First-principles data

r2SCAN+rVV10 run on Ga₂CuTe₄ (I4̄2m, tetragonal) finished: formation energy = -0.3 eV/atom
r²SCAN run on Hf2ZrC2 (R-3m) finished: density = 10.32 g/cm³, energy above competing phases = 46 meV/atom, cohesive energy = 7.63 eV/atom, states at Fermi level = 0.49 per eV per atom
r²SCAN run on Ba3Sn5 (Cmcm), (100) surface finished: work function = 2.5 eV
r²SCAN run on CuCo₈Hf₃(022̄1) (R3m, rhombohedral) finished: surface energy = 2.5 J/m2
r²SCAN run on Ga₂AgAsSe₂ (I4̄m2, tetragonal), temperature: 600, carriers: electrons, doping: 19 finished: ratio of the best axis's peak power factor with electrons at 600 K by AMSET to the worst axis's at that doping = 1.5, peak figure of merit with electrons at 600 K for an assumed lattice = 0.28, electrons' deformation potential = 5.7 eV, electronic permittivity, as AMSET was given it = 9.5, static permittivity, as AMSET was given it = 12.3
HSE06 with spin-orbit coupling where it matters, over all directions run on Ga₄HgAs₄S (R3m, rhombohedral) finished: electron effective mass = 0.08 m_e
r2SCAN+rVV10 run on MgNaBO₃ (C2/c, monoclinic) finished: density = 3.02 g/cm³, energy above competing phases = -5 meV/atom, cohesive energy = 5.62 eV/atom
r²SCAN run on BeAg₂GeSe₄ (I4̄, tetragonal) finished: lattice thermal conductivity in its best direction at 300 K by the Boltzmann equation in r2SCAN = 0.87 W/(m K)